Computed values

Calculations on a N_{O}-Al_{Y} pair in cubic Y₂O₃ (Ia3̄, No. 206) (charge +3, C1 symmetry, atom: the defect's N, with 2 O, 1 Al and 2 Y as neighbours) with r²SCAN yield an on-site IFC along the stiffest principal axis (rest of the lattice fixed) of 29.1 eV/Å², a self-force constant along the middle principal axis with the rest of the lattice frozen of 14.4 eV/Å² and a minimum principal value of the onsite force-constant tensor Φii (all other atoms clamped) of 11.5 eV/Å².